First-principles data

At the r²SCAN level, YLiO2 [P63/mmc] shows a hole conductivity effective mass (directional harmonic mean) of 1.393 m_0.